Simulation summary

rutile GeO<sub>2</sub> (P42/mnm) doped with Hf on 4.17% of the Ge sites (1.5×10²¹ cm⁻³), periodically doped with neutral impurities, r2SCAN cell parameters from before doping, excluding SOC by DFT (r2SCAN) (remark: not checked against measurements) → number of free carriers each dopant contributes to the host bands 0.00
GaN (space group P63mc) doped with 2.7×10²¹ cm⁻³ B (6.25% of the Ga sublattice), periodically doped with neutral impurities, r2SCAN cell parameters from before doping, excluding SOC by TASK on r2SCAN geometries (remark: not checked against measurements) → number of free carriers each dopant contributes to the host bands 0.00
Os-doped 2H-MoTe<sub>2</sub> (P63/mmc) with 4.17% of Mo sites substituted (5.4×10²⁰ cm⁻³), 3D bulk layered phase, charge-neutral ordered dopants, undoped r2SCAN+rVV10 cell, mm2 dopant site, no spin-orbit by r2SCAN on r2SCAN+rVV10 geometries (remark: not checked against measurements; one dopant per cell can't show mixed charge states) → number of free carriers each dopant contributes to the host bands 0.00
ZnO (space group P63mc) doped with 2.6×10²¹ cm⁻³ Ge (6.25% of the Zn sublattice), dopants neutral and periodically arranged, cell fixed at undoped r2SCAN, Wyckoff site symmetry m, no SOC by HSE06 on r2SCAN geometries (remark: not checked against measurements; one dopant per cell can't show mixed charge states) → number of free carriers each dopant contributes to the host bands 0.00